Relaxed structures from a DFT study of an N dangling bond (backed by two Ga and one Al) near the interface of Si3N4 on the polar faces of Al0.25Ga0.75N

They can include metastable forms and reference structures, such as a clean host or a free molecule. Learned potentials proposed many of the starting structures, and made any amorphous part.

A reaction's end (Al20Ga55H22N146Si50, charge +1), relaxed in r2SCAN:
293
Lattice="11.4786 0 0 -0.4415 11.4701 0 -0.3003 -0.2072 23.7841" pbc="T T T"
H 7.26 10.295 0.016
N 10.197 1.204 0.466
N 0.043 6.635 0.534
N 9.173 4.411 0.676
N 6.987 1.98 0.777
N 3.832 2.716 0.832
N 0.747 3.523 0.836
N 6.089 5.022 0.765
N 2.123 8.905 0.843
N 10.563 9.686 0.812
N 4.299 11.083 0.774
N 8.305 7.374 0.915
N 1.636 0.426 0.959
N 3.084 5.791 1.01
N 7.467 10.422 0.997
N 5.245 8.042 1.058
Ga 8.736 2.502 1.242
Ga 10.13 7.865 1.328
Al 9.242 10.966 1.306
Ga 6.538 0.271 1.42
Ga 3.373 0.89 1.442
Al 0.389 1.687 1.356
Ga 5.69 3.192 1.401
Ga 10.946 4.877 1.4
Ga 7.832 5.582 1.443
Al 4.787 6.305 1.431
Ga 1.773 7.071 1.39
Al 0.837 10.183 1.412
Ga 2.565 4.063 1.475
Ga 6.955 8.626 1.528
Ga 3.93 9.306 1.484
N 8.788 2.516 3.246
N 9.226 10.942 3.223
N 0.355 1.755 3.267
N 10.961 4.847 3.309
N 10.105 7.843 3.286
N 0.854 10.084 3.319
N 6.525 0.208 3.367
N 3.485 0.96 3.383
N 5.66 3.315 3.355
N 2.568 4.053 3.411
N 7.82 5.548 3.365
N 4.801 6.305 3.389
N 1.733 7.113 3.373
N 3.877 9.342 3.436
N 6.967 8.62 3.463
Ga 1.681 0.447 3.924
Ga 10.092 1.24 3.938
Ga 6.996 2.01 3.931
Ga 9.195 4.288 3.948
Al 3.034 5.825 3.937
Ga 10.54 9.652 3.925
Ga 3.904 2.752 3.992
Ga 0.793 3.516 3.97
Al 6.084 5.05 3.971
Ga -0.04 6.611 3.991
Ga 8.332 7.346 3.973
Al 5.212 8.084 3.963
Al 2.134 8.867 3.997
Ga 7.455 10.435 3.963
Ga 4.341 11.145 4.033
N 1.69 0.461 5.893
N 10.095 1.228 5.89
N 6.985 1.959 5.901
N 3.891 2.751 5.932
N 0.771 3.543 5.921
N 9.25 4.299 5.897
N 6.103 5.041 5.857
N 2.99 5.841 5.857
N -0.034 6.558 5.94
N 8.336 7.357 5.911
N 5.187 8.127 5.869
N 2.156 8.851 5.899
N 10.533 9.652 5.877
N 7.42 10.459 5.918
N 4.367 11.134 5.986
Al 6.545 0.214 6.528
Ga 8.759 2.499 6.509
Ga 5.667 3.259 6.532
Ga 2.565 4.05 6.526
Al 10.978 4.802 6.52
Ga 7.871 5.558 6.492
Ga 4.772 6.326 6.505
Al 1.716 7.096 6.493
Ga 10.11 7.875 6.527
Ga 6.969 8.641 6.485
Al 3.893 9.363 6.508
Ga 0.827 10.145 6.547
Ga 9.208 10.916 6.537
Ga 3.451 0.962 6.563
Ga 0.381 1.736 6.558
N 6.535 0.215 8.434
N 10.99 4.79 8.417
N 7.824 5.552 8.43
N 1.724 7.094 8.384
N 6.942 8.624 8.437
N 3.921 9.327 8.405
N 3.42 1.001 8.528
N 0.416 1.7 8.53
N 8.757 2.501 8.453
N 5.629 3.283 8.492
N 2.609 4.005 8.488
N 4.825 6.315 8.472
N 10.105 7.91 8.47
N 0.845 10.192 8.523
N 9.212 10.915 8.49
Ga 9.197 4.311 9.023
Al 6.105 5.033 9.042
Ga -0.042 6.602 9.022
Ga 8.311 7.36 9.004
Al 5.221 8.09 9.019
Ga 10.086 1.234 9.106
Ga 6.981 1.996 9.085
Al 3.897 2.755 9.099
Ga 0.838 3.516 9.128
Ga 3.02 5.814 9.083
Ga 2.154 8.857 9.103
Ga 7.427 10.404 9.071
Ga 4.308 11.131 9.055
Al 1.716 0.454 9.168
Ga 10.557 9.692 9.181
N 9.192 4.312 10.949
N 6.127 5.002 10.941
N -0.019 6.642 10.948
N 8.341 7.381 10.917
N 5.209 8.085 10.911
N 3.902 2.763 11.006
N 2.966 5.838 11.041
N 7.432 10.408 11.037
N 4.262 11.047 11.001
N 1.689 0.456 11.101
N 10.07 1.296 11.053
N 7.038 1.978 11.061
N 0.818 3.496 11.135
N 2.178 8.804 11.077
N 10.558 9.753 11.204
Ga 10.963 4.867 11.518
Ga 4.785 6.273 11.544
Ga 6.467 0.162 11.574
Al 8.785 2.578 11.573
Ga 5.674 3.229 11.615
Ga 7.862 5.621 11.57
Ga 10.095 7.901 11.591
Ga 6.983 8.596 11.552
Al 3.926 9.266 11.595
Ga 3.481 0.963 11.704
Al 0.35 1.708 11.654
Al 1.667 7.07 11.666
Ga 9.132 11.023 11.743
Ga 2.604 4.054 11.764
Ga 0.94 10.115 11.854
H 0.227 1.526 13.237
H 3.761 1.134 13.289
N 6.1 -0.004 13.409
N 8.935 2.946 13.383
N 10.783 5.203 13.448
N 6.974 8.286 13.445
N 8.065 5.774 13.494
N 5.003 6.109 13.453
N 1.396 7.139 13.549
N 9.987 7.815 13.489
N 4.053 8.69 13.553
N 5.579 3.141 13.732
N 2.966 4.271 13.669
N 9.026 -0.005 13.796
N 1.566 9.821 13.812
H 6.556 3.384 13.937
H -0.028 4.534 13.863
Si 9.139 4.566 13.93
H 4.256 9.627 13.942
Si 8.389 7.419 14.001
Si 5.485 7.626 14.039
Si -0.221 6.838 14.111
Si 4.582 4.653 14.218
H 0.442 2.664 14.287
Si 2.381 8.341 14.311
H 9.327 10.97 14.344
Si 5.61 1.334 14.422
Si 6.963 11.176 14.473
Si 8.839 1.717 14.555
N 0.544 3.401 15.002
N 7.258 1.378 15.133
Si 2.152 3.924 15.135
Si 0.89 10.602 15.102
N 1.526 0.806 15.367
N 10.666 10.653 15.527
N 9.192 4.326 15.601
N 3.342 2.766 15.723
N 8.462 7.86 15.709
N 4.656 0.482 15.756
N 10.091 1.841 15.764
N 5.686 7.656 15.752
N 6.583 10.177 15.781
N 4.72 4.841 15.948
N -0.387 6.796 15.865
Si 10.605 3.464 16.026
N 2.806 8.045 16.005
Si -0.105 0.812 16.129
Si 3.022 1.179 16.126
H 9.032 5.122 16.203
N 1.951 5.27 16.254
Si 7.034 8.59 16.291
Si 9.802 7.589 16.746
Si 4.372 7.935 16.746
N 1.279 10.024 16.744
Si 4.552 3.355 16.84
Si 5.271 10.875 16.767
H 6.431 2.069 16.916
Si 0.49 5.761 17.005
Si 3.448 5.406 17.056
Si -0.371 10.204 17.148
Si 2.502 9.17 17.449
N 4.236 9.589 17.368
N 11.072 4.215 17.465
N 5.699 2.363 17.57
H 6.809 6.049 17.692
N 2.6 1.355 17.779
N 10.295 8.921 17.79
N -0.141 0.323 17.857
N 9.398 6.44 17.943
N 6.853 0.126 18.022
N 3.496 4.005 18.048
N 4.059 6.71 17.953
N 7.082 8.772 18.003
H 1.994 0.637 18.153
N 0.601 6.754 18.438
H 8.754 2.14 18.487
Si 7.927 5.994 18.647
Si 7.373 10.366 18.73
Si 2.671 2.73 18.794
Si 10.062 3.889 18.906
Si 5.917 1.278 19.005
N 9.644 2.209 18.975
N 8.357 4.431 19.193
Si 10.567 6.515 19.227
N 2.108 8.852 19.182
Si 10.363 0.69 19.275
N 8.979 10.679 19.354
Si 10.107 9.305 19.491
Si 6.506 8.135 19.57
Si 4.28 6.29 19.678
N 4.983 -0.057 19.802
N 1.3 3.03 19.821
Si 1.602 7.272 19.785
N 10.934 4.979 19.931
N 3.816 2.305 19.974
N 5.426 4.91 20.007
N 2.562 5.86 20.113
N 7.503 6.871 20.101
N 4.896 7.935 20.116
N 6.396 2.483 20.217
N 9.894 7.777 20.169
N 6.645 9.762 20.169
Si 7.12 4.043 20.295
N 2.141 0.326 20.352
N -0.028 9.89 20.447
Si 1.719 10.07 20.426
Si 1.129 4.657 20.468
Si 4.893 3.38 20.611
Si 3.775 0.741 20.65
Si 4.788 9.745 20.657
Si 1.124 1.597 20.907
N 10.987 0.939 20.993
H -0.391 10.698 20.97
Si 8.694 7.381 21.331
N 0.69 7.366 21.396
H 0.162 8.239 21.364
N 3.141 9.898 21.514
Si 7.266 10.111 21.77
N 8.367 0.3 22.006
N 7.357 4.306 22.029
N 0.786 4.836 22.185
N 9.548 6.032 22.211
N 8.221 8.767 22.167
N 5.536 10.179 22.246
N 4.075 0.948 22.327
N 4.505 3.66 22.265
H 7.567 0.835 22.367
Si 9.807 1.263 22.375
N 1.666 2.295 22.395
N 10.117 3.043 22.372
H 5.532 6.147 22.39
Si -0.165 6.246 22.503
H 3.17 6.858 22.624
H 3.654 7.427 22.621
Si 8.961 4.405 22.689
Si 5.779 4.757 22.799
Si 4.052 10.831 22.816
Si 3.428 2.417 22.898
Si 0.37 3.353 22.897
H 1.905 8.667 23.607
H 10.208 9.454 23.572
H 7.93 7.319 23.69

A reaction's end (Al20Ga55H22N146Si50, charge +1), relaxed in HSE06:
293
Lattice="11.4786 0 0 -0.4415 11.4701 0 -0.3003 -0.2072 23.7841" pbc="T T T"
H 7.282 10.329 0.009
N 10.196 1.207 0.468
N 0.038 6.631 0.53
N 9.171 4.409 0.67
N 6.989 1.983 0.786
N 3.828 2.724 0.819
N 0.751 3.529 0.828
N 6.084 5.03 0.751
N 3.086 5.809 0.849
N 2.124 8.903 0.832
N 10.56 9.684 0.815
N 4.304 11.081 0.761
N 1.635 0.421 0.944
N 8.297 7.375 0.905
N 5.236 8.046 0.892
N 7.466 10.426 0.996
Ga 8.741 2.496 1.238
Al 0.396 1.673 1.349
Ga 10.125 7.867 1.326
Al 9.246 10.974 1.309
Ga 6.537 0.279 1.417
Ga 3.362 0.889 1.426
Ga 5.692 3.188 1.391
Ga 10.938 4.871 1.391
Ga 7.839 5.576 1.434
Al 4.817 6.284 1.445
Ga 1.724 7.101 1.4
Al 0.83 10.2 1.414
Ga 2.551 4.026 1.474
Ga 6.99 8.641 1.535
Ga 3.902 9.346 1.489
N 8.788 2.517 3.243
N 9.224 10.938 3.226
N 0.359 1.761 3.263
N 5.656 3.323 3.344
N 10.959 4.848 3.3
N 4.786 6.32 3.333
N 1.748 7.096 3.344
N 10.102 7.841 3.283
N 0.86 10.072 3.317
N 6.523 0.207 3.362
N 3.489 0.962 3.37
N 2.577 4.084 3.381
N 7.814 5.551 3.354
N 6.939 8.609 3.438
N 3.892 9.324 3.408
Ga 1.684 0.447 3.915
Ga 10.094 1.243 3.938
Ga 6.997 2.013 3.927
Ga 9.193 4.286 3.949
Ga 10.542 9.65 3.929
Ga 3.906 2.755 3.987
Ga 0.792 3.523 3.965
Al 6.081 5.053 3.965
Al 3.034 5.829 3.978
Ga -0.045 6.605 3.991
Ga 8.326 7.343 3.975
Al 5.207 8.084 4.005
Al 2.139 8.86 3.994
Ga 7.449 10.436 3.966
Ga 4.343 11.15 4.032
N 6.098 5.048 5.845
N 1.692 0.46 5.882
N 10.094 1.228 5.885
N 6.983 1.961 5.893
N 3.888 2.754 5.919
N 0.775 3.546 5.909
N 9.248 4.302 5.892
N 2.994 5.844 5.864
N -0.03 6.56 5.931
N 8.332 7.36 5.904
N 5.187 8.123 5.878
N 2.16 8.846 5.887
N 10.533 9.651 5.874
N 7.419 10.454 5.912
N 4.364 11.129 5.976
Al 6.545 0.213 6.53
Ga 8.758 2.498 6.512
Ga 5.665 3.261 6.532
Ga 2.564 4.045 6.537
Al 10.979 4.802 6.522
Ga 7.869 5.559 6.495
Ga 4.777 6.323 6.529
Al 1.715 7.098 6.506
Ga 10.109 7.876 6.533
Ga 6.972 8.644 6.503
Al 3.892 9.363 6.521
Ga 0.827 10.146 6.547
Ga 9.207 10.917 6.542
Ga 3.449 0.964 6.563
Ga 0.381 1.736 6.556
N 6.535 0.215 8.43
N 8.755 2.501 8.448
N 10.99 4.79 8.413
N 7.823 5.552 8.426
N 1.723 7.095 8.385
N 6.942 8.625 8.442
N 3.92 9.327 8.407
N 3.421 1 8.519
N 0.415 1.7 8.52
N 5.628 3.284 8.484
N 2.608 4.006 8.484
N 4.825 6.315 8.476
N 10.103 7.909 8.469
N 0.844 10.189 8.514
N 9.209 10.913 8.489
Ga 9.196 4.309 9.028
Ga -0.043 6.601 9.03
Ga 8.31 7.358 9.017
Al 5.221 8.09 9.033
Ga 10.085 1.234 9.108
Ga 6.979 1.998 9.091
Al 3.897 2.756 9.106
Ga 0.839 3.514 9.135
Al 6.105 5.031 9.055
Ga 3.019 5.814 9.097
Ga 2.153 8.858 9.114
Ga 7.425 10.408 9.085
Ga 4.309 11.132 9.064
Al 1.715 0.453 9.166
Ga 10.557 9.693 9.191
N 9.194 4.312 10.949
N 6.127 4.998 10.944
N -0.02 6.639 10.949
N 8.341 7.379 10.922
N 5.21 8.083 10.917
N 10.067 1.294 11.048
N 3.901 2.763 11.002
N 2.963 5.84 11.039
N 7.429 10.409 11.045
N 4.264 11.045 11.002
N 1.684 0.45 11.085
N 7.037 1.979 11.058
N 0.818 3.495 11.126
N 2.177 8.805 11.076
N 10.555 9.752 11.206
Ga 10.966 4.863 11.529
Ga 6.464 0.166 11.592
Al 0.351 1.706 11.647
Al 8.785 2.578 11.577
Ga 5.668 3.226 11.631
Ga 7.86 5.617 11.583
Ga 4.782 6.269 11.56
Ga 10.096 7.898 11.604
Ga 6.982 8.594 11.566
Al 3.925 9.263 11.604
Ga 3.473 0.963 11.705
Al 1.667 7.07 11.677
Ga 2.603 4.055 11.784
Ga 9.129 11.026 11.754
Ga 0.94 10.116 11.866
H 0.235 1.505 13.225
H 3.701 1.115 13.286
N 6.097 0.024 13.425
N 8.943 2.944 13.383
N 10.797 5.196 13.455
N 8.077 5.765 13.496
N 5.01 6.1 13.456
N 1.389 7.155 13.548
N 9.987 7.81 13.496
N 6.977 8.274 13.452
N 4.055 8.685 13.554
N 5.573 3.137 13.733
N 2.95 4.276 13.66
N 9.022 0.004 13.806
N 1.572 9.832 13.813
H 6.544 3.392 13.945
H -0.017 4.532 13.877
Si 9.153 4.563 13.93
H 4.261 9.618 13.945
Si 8.392 7.406 14.007
Si 5.486 7.611 14.041
Si -0.218 6.838 14.114
Si 4.551 4.65 14.216
H 0.451 2.65 14.31
Si 2.38 8.346 14.312
H 9.319 10.981 14.357
Si 5.615 1.354 14.455
Si 6.958 11.193 14.487
Si 8.844 1.726 14.567
N 0.556 3.39 15.014
Si 2.175 3.905 15.126
Si 0.9 10.607 15.108
N 7.266 1.388 15.152
N 1.531 0.808 15.381
N 10.676 10.655 15.53
N 9.206 4.317 15.598
N 3.372 2.747 15.712
N 8.462 7.853 15.714
N 4.664 0.479 15.771
N 10.102 1.84 15.769
N 5.687 7.655 15.753
N 6.589 10.181 15.787
N 4.702 4.839 15.949
N -0.387 6.789 15.868
Si 10.618 3.461 16.028
N 2.807 8.05 16.006
Si -0.093 0.812 16.133
Si 3.028 1.185 16.143
H 9.04 5.108 16.203
N 1.946 5.254 16.255
Si 7.033 8.591 16.286
Si 9.805 7.584 16.746
Si 4.371 7.936 16.743
N 1.284 10.027 16.748
Si 4.535 3.35 16.844
Si 5.27 10.87 16.772
H 6.412 2.059 16.924
Si 0.491 5.752 17.004
Si 3.439 5.399 17.052
Si -0.365 10.201 17.147
Si 2.51 9.167 17.441
N 4.243 9.581 17.378
N 11.067 4.218 17.472
N 5.692 2.365 17.583
H 6.81 6.054 17.698
N 2.595 1.361 17.791
N 10.303 8.915 17.789
N -0.144 0.316 17.86
N 9.404 6.435 17.945
N 6.848 0.125 18.031
N 4.05 6.709 17.951
N 7.082 8.771 18.004
N 3.499 4.015 18.066
H 2.025 0.629 18.186
N 0.608 6.743 18.445
H 8.764 2.146 18.489
Si 7.933 5.999 18.648
Si 7.371 10.363 18.726
Si 2.671 2.739 18.792
Si 10.066 3.894 18.909
Si 5.914 1.283 19.004
N 9.649 2.213 18.983
N 8.359 4.436 19.202
Si 10.569 6.518 19.226
N 2.111 8.851 19.183
Si 10.364 0.686 19.269
N 8.978 10.673 19.356
Si 10.112 9.301 19.485
Si 6.502 8.13 19.562
Si 4.275 6.29 19.663
N 4.983 -0.054 19.81
N 1.295 3.038 19.822
Si 1.606 7.273 19.782
N 10.933 4.985 19.945
N 3.795 2.311 19.995
N 5.425 4.918 20.036
N 2.568 5.871 20.141
N 7.499 6.867 20.1
N 4.896 7.932 20.12
N 6.386 2.493 20.227
N 9.904 7.777 20.174
N 6.64 9.759 20.167
Si 7.102 4.058 20.284
N 2.14 0.323 20.36
N -0.023 9.891 20.443
Si 1.72 10.068 20.419
Si 1.13 4.667 20.459
Si 3.772 0.742 20.646
Si 4.886 3.38 20.604
Si 4.787 9.747 20.644
Si 1.128 1.604 20.896
N 10.989 0.941 20.996
H -0.382 10.702 20.959
Si 8.69 7.382 21.312
N 0.703 7.371 21.411
H 0.161 8.235 21.359
N 3.143 9.891 21.517
Si 7.265 10.094 21.761
N 8.376 0.279 22.017
N 7.349 4.323 22.029
N 0.799 4.842 22.195
N 9.543 6.032 22.214
N 8.2 8.744 22.179
H 7.569 0.828 22.331
N 4.073 0.944 22.328
N 4.491 3.665 22.268
N 5.535 10.149 22.253
Si 9.814 1.254 22.364
N 1.665 2.302 22.39
N 10.115 3.041 22.38
H 5.46 6.143 22.395
Si -0.178 6.245 22.476
Si 8.959 4.408 22.681
Si 5.775 4.748 22.773
Si 4.055 10.829 22.792
Si 3.418 2.408 22.877
Si 0.364 3.35 22.882
H 2.733 5.558 23.612
H 1.882 8.689 23.595
H 10.206 9.459 23.577
H 7.947 7.338 23.679
H 4.983 7.914 23.659

A reaction's end (Al20Ga55H22N146Si50, charge +1), relaxed in HSE06:
293
Lattice="11.4786 0 0 -0.4415 11.4701 0 -0.3003 -0.2072 23.7841" pbc="T T T"
H 7.277 10.303 0.016
N 10.197 1.206 0.466
N 0.041 6.635 0.53
N 9.173 4.412 0.673
N 6.988 1.981 0.794
N 3.83 2.717 0.827
N 0.748 3.524 0.832
N 6.089 5.023 0.759
N 10.561 9.687 0.822
N 4.301 11.079 0.766
N 8.306 7.376 0.913
N 2.119 8.907 0.853
N 1.635 0.425 0.965
N 3.078 5.793 1.04
N 7.469 10.423 0.999
N 5.242 8.044 1.09
Ga 8.738 2.501 1.241
Ga 10.13 7.867 1.33
Al 9.244 10.97 1.312
Ga 6.538 0.271 1.419
Ga 3.371 0.89 1.436
Al 0.391 1.682 1.356
Ga 5.689 3.191 1.398
Ga 10.945 4.876 1.393
Ga 7.833 5.583 1.438
Al 4.794 6.293 1.43
Ga 1.757 7.08 1.397
Al 0.833 10.19 1.424
Ga 2.559 4.047 1.476
Ga 6.97 8.631 1.531
Ga 3.916 9.32 1.492
N 8.788 2.517 3.248
N 9.224 10.942 3.229
N 0.353 1.758 3.269
N 10.959 4.848 3.304
N 10.102 7.842 3.289
N 0.852 10.082 3.328
N 6.523 0.207 3.367
N 3.487 0.961 3.38
N 5.658 3.317 3.353
N 2.567 4.053 3.41
N 7.819 5.549 3.361
N 4.797 6.308 3.39
N 1.728 7.113 3.375
N 3.876 9.344 3.439
N 6.965 8.62 3.464
Ga 1.683 0.449 3.919
Ga 10.091 1.242 3.939
Ga 6.996 2.011 3.926
Ga 9.195 4.287 3.947
Al 3.028 5.825 3.937
Ga 10.538 9.65 3.929
Ga 3.905 2.752 3.993
Ga 0.787 3.519 3.969
Al 6.087 5.046 3.971
Ga -0.045 6.608 3.995
Ga 8.33 7.343 3.976
Al 5.21 8.088 3.966
Al 2.132 8.866 4.002
Ga 7.452 10.439 3.967
Ga 4.341 11.15 4.037
N 1.69 0.461 5.89
N 10.093 1.227 5.891
N 6.984 1.959 5.898
N 3.889 2.75 5.931
N 0.77 3.542 5.92
N 9.248 4.299 5.897
N 6.101 5.042 5.855
N 2.989 5.84 5.856
N -0.036 6.557 5.941
N 8.333 7.357 5.912
N 5.187 8.126 5.869
N 2.155 8.849 5.902
N 10.53 9.651 5.879
N 7.419 10.457 5.92
N 4.365 11.133 5.987
Al 6.544 0.213 6.529
Ga 8.758 2.498 6.509
Ga 5.665 3.258 6.531
Ga 2.563 4.048 6.526
Al 10.977 4.8 6.522
Ga 7.87 5.558 6.493
Ga 4.77 6.325 6.506
Al 1.715 7.093 6.494
Ga 10.108 7.874 6.531
Ga 6.967 8.642 6.489
Al 3.893 9.361 6.51
Ga 0.825 10.146 6.546
Ga 9.206 10.916 6.54
Ga 3.449 0.962 6.564
Ga 0.38 1.734 6.556
N 6.535 0.213 8.434
N 10.988 4.787 8.418
N 7.823 5.55 8.43
N 1.722 7.09 8.384
N 6.941 8.622 8.439
N 3.92 9.324 8.405
N 3.42 0.997 8.526
N 0.414 1.698 8.527
N 8.755 2.499 8.452
N 5.628 3.281 8.49
N 2.607 4.003 8.486
N 4.822 6.312 8.47
N 10.102 7.907 8.473
N 0.843 10.188 8.519
N 9.209 10.912 8.491
Ga 9.194 4.307 9.023
Al 6.102 5.031 9.044
Ga -0.044 6.6 9.023
Ga 8.308 7.357 9.007
Al 5.22 8.087 9.021
Ga 10.084 1.232 9.104
Ga 6.979 1.995 9.084
Al 3.895 2.753 9.098
Ga 0.838 3.512 9.127
Ga 3.019 5.811 9.085
Ga 2.152 8.855 9.101
Ga 7.424 10.403 9.075
Ga 4.308 11.128 9.056
Al 1.714 0.45 9.165
Ga 10.556 9.69 9.183
N 9.192 4.309 10.949
N 6.125 4.997 10.943
N -0.021 6.637 10.948
N 8.339 7.377 10.919
N 5.208 8.079 10.912
N 10.067 1.292 11.05
N 3.901 2.759 11.005
N 2.963 5.834 11.043
N 7.43 10.405 11.041
N 4.264 11.04 11.001
N 1.684 0.448 11.091
N 7.036 1.976 11.059
N 0.818 3.494 11.129
N 2.175 8.8 11.073
N 10.555 9.749 11.204
Ga 10.963 4.862 11.52
Ga 4.783 6.268 11.548
Ga 6.465 0.16 11.58
Al 0.35 1.705 11.645
Al 8.785 2.575 11.572
Ga 5.671 3.224 11.613
Ga 7.861 5.617 11.573
Ga 10.093 7.896 11.594
Ga 6.981 8.591 11.556
Al 3.923 9.259 11.592
Ga 3.475 0.955 11.7
Al 1.664 7.068 11.668
Ga 9.131 11.022 11.742
Ga 2.604 4.047 11.761
Ga 0.937 10.111 11.853
H 0.237 1.52 13.227
H 3.718 1.118 13.284
N 6.107 0.017 13.417
N 8.937 2.943 13.38
N 10.786 5.197 13.448
N 6.971 8.272 13.446
N 8.066 5.764 13.493
N 5.001 6.097 13.455
N 1.391 7.139 13.55
N 9.982 7.806 13.489
N 4.05 8.68 13.551
N 5.578 3.133 13.743
N 2.968 4.26 13.675
N 9.029 0 13.802
N 1.564 9.819 13.811
H 6.554 3.381 13.94
H -0.031 4.531 13.869
Si 9.144 4.562 13.926
H 4.256 9.614 13.938
Si 8.387 7.407 14.003
Si 5.482 7.616 14.039
Si -0.227 6.834 14.11
Si 4.581 4.644 14.226
H 0.454 2.664 14.301
Si 2.379 8.341 14.313
Si 5.633 1.345 14.442
H 9.328 10.979 14.351
Si 6.967 11.185 14.48
Si 8.85 1.72 14.559
N 0.549 3.404 15.008
N 7.273 1.381 15.146
Si 2.152 3.936 15.147
Si 0.898 10.603 15.104
N 1.536 0.808 15.372
N 10.677 10.66 15.527
N 9.197 4.32 15.595
N 3.34 2.779 15.733
N 8.459 7.855 15.709
N 4.665 0.499 15.758
N 10.106 1.844 15.761
N 5.684 7.655 15.75
N 6.584 10.179 15.78
N -0.393 6.792 15.862
Si 10.609 3.467 16.026
N 4.712 4.844 15.953
N 2.806 8.048 16.005
Si -0.093 0.814 16.13
Si 3.033 1.184 16.126
H 9.032 5.112 16.199
N 1.945 5.274 16.262
Si 7.032 8.591 16.287
Si 9.8 7.588 16.745
Si 4.372 7.944 16.743
N 1.283 10.027 16.742
Si 5.274 10.878 16.769
H 6.423 2.064 16.918
Si 4.553 3.362 16.851
Si 0.479 5.764 17.007
Si 3.442 5.413 17.059
Si -0.366 10.206 17.146
Si 2.507 9.17 17.441
N 4.238 9.593 17.363
N 11.067 4.223 17.465
N 5.697 2.367 17.573
H 6.81 6.058 17.697
N 2.604 1.363 17.777
N 10.297 8.922 17.783
N -0.134 0.324 17.855
N 9.402 6.438 17.943
N 6.846 0.13 18.022
N 4.057 6.716 17.952
N 7.081 8.776 18
H 1.98 0.653 18.136
N 3.5 4.012 18.055
N 0.599 6.756 18.436
H 8.752 2.15 18.514
Si 7.931 6.001 18.65
Si 7.37 10.37 18.723
Si 2.676 2.733 18.799
Si 10.064 3.898 18.904
Si 5.91 1.286 19.006
N 9.655 2.217 18.971
N 8.36 4.437 19.196
Si 10.567 6.522 19.229
N 2.111 8.853 19.176
Si 10.369 0.693 19.272
N 8.98 10.683 19.343
Si 10.108 9.307 19.482
Si 6.506 8.137 19.566
Si 4.28 6.297 19.673
N 4.988 -0.052 19.802
N 1.305 3.039 19.82
Si 1.601 7.275 19.777
N 10.937 4.986 19.932
N 3.819 2.303 19.976
N 5.425 4.915 20.018
N 2.563 5.867 20.112
N 7.5 6.871 20.1
N 4.898 7.942 20.111
N 6.396 2.494 20.215
N 9.895 7.784 20.167
N 6.646 9.765 20.164
N 2.141 0.332 20.345
Si 7.114 4.056 20.291
N -0.022 9.897 20.43
Si 1.722 10.075 20.411
Si 1.13 4.667 20.463
Si 4.897 3.378 20.611
Si 4.792 9.754 20.647
Si 3.775 0.735 20.65
Si 1.13 1.605 20.901
N 10.992 0.943 20.993
H -0.382 10.704 20.951
Si 8.693 7.386 21.321
H 0.153 8.23 21.341
N 0.691 7.365 21.387
N 3.147 9.912 21.501
Si 7.27 10.107 21.763
N 8.378 0.291 22.01
N 7.36 4.309 22.027
N 0.787 4.838 22.184
N 9.547 6.034 22.208
N 8.213 8.761 22.168
N 5.539 10.177 22.24
H 7.574 0.834 22.341
N 4.072 0.947 22.327
N 4.508 3.657 22.265
Si 9.815 1.261 22.373
N 1.669 2.301 22.39
N 10.12 3.042 22.378
H 5.528 6.144 22.39
Si -0.17 6.246 22.488
Si 8.964 4.407 22.685
H 3.184 6.823 22.7
H 3.685 7.383 22.714
Si 5.782 4.752 22.788
Si 4.056 10.832 22.803
Si 3.427 2.417 22.89
Si 0.369 3.353 22.891
H 1.893 8.678 23.618
H 10.21 9.46 23.584
H 7.941 7.329 23.689
